| compound | system | method | remark | result |
|---|---|---|---|---|
| Σ11 (113)[1-10] symmetric tilt grain boundary in fcc Cu | pulled along its normal at 0 K with the lateral lattice held, 22-site bicrystal 2.5 Å across at its narrowest with boundaries 12 Å apart, 450 eV cutoff, strain counted from the clean bicrystal's length, tension positive | RPBE | not fully relaxed | axial stress at an applied strain of 21% 11.4 GPa |
| perfect crystal of bcc Mo | pulled normal to (111) at 0 K with the lateral lattice held and no shear, in its smallest cell, which allows no slip, tension positive | RPBE | - | axial stress at an applied strain of 0% -0.2 GPa; axial stress at an applied strain of 3% 10.0 GPa; axial stress at an applied strain of 6% 17.8 GPa; axial stress at an applied strain of 9% 23.5 GPa; axial stress at an applied strain of 12% 28.1 GPa; axial stress at an applied strain of 15% 31.8 GPa |
| bcc W bicrystal with interstitial B at its Σ3 (111)[1-10] symmetric tilt boundary | one B atom per 0.17 nm² of boundary, pulled along its normal at 0 K with the lateral lattice held, 30-site bicrystal 4.5 Å across at its narrowest with boundaries 14 Å apart, strain counted from the clean bicrystal's length, tension positive | PBEsol | not fully relaxed | axial stress at an applied strain of 21% 29.9 GPa |